{"compound": "amorphous Si3N4 surface bearing 4.3 fluorine atoms and 4.3 NH groups per square nanometer", "system": "etch step (*N)3SiF + HF(g) + NH3(g) → (*N)2SiF2 + *NH + NH3(g) (HF breaking the Si-N back bond, with NH3 as the proton's relay), central Si with r(Si–F) = 1.58 Å and r(Si–N) = 1.73, 1.77, 1.80 Å before reaction, scissile bond 1.80 Å, A_cell = 1.16 nm²", "method": "HSE06-D3(BJ)//r2SCAN+rVV10", "remark": "not checked against measurements; one patch of a glass that a learned potential made; one site of one small amorphous model; the surface is metastable, as it has a lower form", "co-adsorption energy of both molecules before reaction (negative if bound) [eV]": -1.34}
{"compound": "α-cristobalite SiO2(101) with single silanols (one OH per surface Si) at 4.9 per nm²", "system": "reaction O-Co(iPr-amd)* + H2O + H2O → O-Co(OH)* + HiPr-amd + H2O (co-reactant's ligand exchange; following O-H* + Co(iPr-amd)2 → O-Co(iPr-amd)* + HiPr-amd; the grafted Co is bonded to one O and one OH of the surface; iPr-amd = N,N'-diisopropylacetamidinato), surface supercell of 1.63 nm²", "method": "rev-vdW-DF2//r2SCAN+rVV10", "remark": "not checked against measurements; the reference surface isn't in its lowest form; the reference surface relaxed to a lower form", "co-adsorption energy of both molecules before reaction (negative if bound) [eV]": -1.18, "reaction energy (from the separated reactants to the separated products) [eV]": 0.72, "reaction energy (from the separated reactants to the adsorbed products, before desorption) [eV]": -1.27, "desorption energy of both gaseous products [eV]": 2.00}